First-principles data

According to BLYP, antimony substituting for sulfur (Sb_S) (site 2 of 2) in SnPtS₂Se₂ [P3m1, #156] (sublattice concentration 1/8) (remark: doubtful: it includes the strain energy of another functional's geometry) has a substitution energy E_sub of 1.89 eV. At the SCAN level, silicon substituting for antimony (Si_Sb) (site 1 of 5) in Ga₄AlSb₅ [Cm, #8] (sublattice concentration 1/15) (remark: doubtful: it includes the strain energy of another functional's geometry) shows a substitution energy E_sub of 0.69 eV. At the PET-OMat-S (machine-learned potential) level, zirconium substituting for titanium (Zr_Ti) (site 2 of 3) in Ti₃WAl₈ [Amm2, #38] (sublattice concentration 1/9) shows a substitution energy E_sub of -0.12 eV. According to r2SCAN, gallium substituting for aluminum (Ga_Al) in SrAl₂Si₂ [P3̄m1, #164] (sublattice concentration 1/12) has a substitution energy E_sub of 0.25 eV. At the vdW-DF-cx level, boron substituting for silicon (B_Si) in SnSiO₄ [Cmmm, #65] (sublattice concentration 1/4) (remark: doubtful: it includes the strain energy of another functional's geometry) shows a substitution energy E_sub of 3.98 eV. According to SevenNet-0 (machine-learned potential), boron substituting for silicon (B_Si) (site 9 of 9) in SnSi₃ [P1, #1] (sublattice concentration 1/18) has a substitution energy E_sub of 0.42 eV. At the PBE level, arsenic substituting for sulfur (As_S) (site 2 of 2) in Mg₃S₂Se [P3m1, #156] (sublattice concentration 1/8) (remark: doubtful: it includes the strain energy of another functional's geometry) shows a substitution energy E_sub of 3.33 eV. According to r2SCAN, lithium substituting for germanium (Li_Ge) (site 2 of 2) in Ge₂BiSb₃Te₈ [P1, #1] (sublattice concentration 1/4) (remark: doubtful: it includes the strain energy of another functional's geometry) has a substitution energy E_sub of -1.77 eV.